PdPtSe₄O₁₀ (P1̄) by PW91 (remark: doubtful: it includes the strain energy of another functional's geometry) => formation energy referenced to the C2/c phases of PtSe₂O₅ and PdSe₂O₅ -0.818 meV per atom